Calculated properties

formula & case & theory & remark & result \\
\hline
zinc(II) selenide & Cᵢ, chemical potentials referenced to the elemental phases & rev-vdW-DF2 with HSE06 band edges & a lower state may be missing; not checked against measurements & formation energy with Fermi level in mid gap 5.52 eV; most stable charge with Fermi level in mid gap 0.00 e \\
5-layer stack of GaS in AbbA BccB CaaC AbbA BccB stacking & stacking order: bottom → top, anions: uppercase & r2SCAN+rVV10 & not checked against measurements & valence band maximum relative to the vacuum above (at Γ) -5.939 eV; share of the valence band maximum on layer 1 from the bottom 7 %; share of the valence band maximum on layer 2 from the bottom 23 %; share of the valence band maximum on layer 3 from the bottom 34 %; share of the valence band maximum on layer 4 from the bottom 27 %; share of the valence band maximum on layer 5 from the bottom 9 % \\